Calculations on AsNbO2Sr [P4/mmm] with r2SCAN meta-GGA yield a computed bandgap energy of 0.0 eV.
Calculations on HgPbSe4Sn2 [Imma] (Imma ordering, 46% unlike pairs) with HSEsol yield a computed bandgap energy of 0.0 eV.
Calculations on HfO [P-62m] (uniaxial [11-20] strain of -1%) with r²SCAN-L yield a computed bandgap energy of 0.0 eV.
Calculations on HKO2Si [Cmcm] (same cell size and shape as KCO2H) with TASK yield a computed bandgap energy of 3.1 eV.
With DFT-LDA, we obtain for Mo3Ti [Fm-3m] (+2% equibiaxial strain in (111)) a computed bandgap energy of 0.0 eV.
With r²SCAN50, we obtain for thortveitite-type Ge2O7Sc2 [C2/m] (at p = 3 GPa) a computed bandgap energy of 9.9 eV.
Calculations on Ni2O6SnZr [R3] (magnetic ordering: ferromagnetic) with sX-LDA yield a computed bandgap energy of 4.9 eV.
Calculations on Ti2NiLi5 [I4/mmm] (on the lattice of Ti2NiZn5) with r2SCAN meta-GGA yield a computed bandgap energy of 0.0 eV.
Calculations on AuInGeS4 [I-4] with HSE06 hybrid DFT yield a computed bandgap energy of 2.1 eV.
Calculations on Ca2GeMgN [P4/mmm] with r2SCAN meta-GGA yield a computed bandgap energy of 0.0 eV.
Calculations on BaO9Zr4 [Pmmn] (same cell size and shape as BaTi4O9) with HSE06 hybrid DFT yield a computed bandgap energy of 4.6 eV.
Calculations on KO4Se [P-1] (uniaxial [100] strain of +2.25%) with DSH yield a computed bandgap energy of 9.1 eV.
Calculations on O2Te [Ima2] (applied [001]–[100] shear of +4.5%) with MS-B86bl yield a computed bandgap energy of 3.0 eV. In experiments on unstrained O2Te (α, P41212), the optical gap is 3.75 eV.
With DFT-LDA, we obtain for Ag3Hf5 [P4/mmm] (same cell size and shape as Hf5Pd3) a computed bandgap energy of 0.0 eV.
Calculations on Al3AsSb2 [Cmcm] (uniaxial [001] strain of -2.4%) with r2SCAN meta-GGA yield a computed bandgap energy of 0.0 eV.
With HSE06 hybrid DFT, we obtain for In3P5Sc2 [R-3m] a computed bandgap energy of 0.0 eV.